First-principles data

B3LYP gives cubic InAl3As4 (No. 215) (+2.25% axial strain in the [001] direction) a theoretical Eg (direct) of 2.291 eV.
HSE03 gives anatase TiO2 (I41/amd) (at 3 GPa) a theoretical Eg (direct) of 3.747 eV. Experiment gives TiO2 (anatase, I41/amd) at ambient pressure a smallest direct gap of 3.5 eV.